First-principles data

With r2SCAN+D4, with polar phonons by Feynman's polaron, we obtain for 2H-MoS2 (P63/mmc) a mass of the holes' large polaron of 0.761 mₑ.